Calculated properties

PBEsol run on Na5GaGe2 [P2_1/m], point defect Pb_Ga, 1-in-4 replacement finished: substitution energy = 0.88 eV